Simulation summary

LDA on r2SCAN+rVV10 geometries run on a free-standing (100) film of 6 cation layers cut from non-polar orthorhombic (Pbcn) ZrO2, indexed on a 5.0 × 5.6 × 5.2 Å cell, bare (remark: not checked against measurements) finished: bulk energy of the parent phase with respect to monoclinic P21/c bulk = 198.1 meV per cation
r2SCAN on r2SCAN+rVV10 geometries run on a free-standing (001) film of 2 cation layers cut from polar orthorhombic (Pca21) HfO2, polar axis c, in-plane lattice relaxed, with areas as cut, bare, faces named by its polarization as cut (remark: not checked against measurements) finished: bulk energy of the parent phase with respect to monoclinic P21/c bulk = 61.7 meV per cation
one-shot HSE06 on r2SCAN+rVV10 orbitals and geometries run on a free-standing (112) film of 5 cation layers cut from tetragonal (P42/nmc) Hf0.5Zr0.5O2, indexed on a 3.6 × 3.6 × 5.2 Å cell, Hf and Zr in alternate planes, bare (remark: not checked against measurements) finished: bulk energy of the parent phase with respect to monoclinic P21/c bulk = 125.9 meV per cation